Simulation summary

BaZn$_2$(PO$_4$)$_2$ (space group No. 14), temp. 300 K
functional: r2SCAN meta-GGA
lattice thermal conductivity within one 100 nm grain (a): 1.1 W/(m K)
lattice thermal conductivity within one 100 nm grain (b): 1.1 W/(m K)
lattice thermal conductivity within one 100 nm grain (c): 1.2 W/(m K)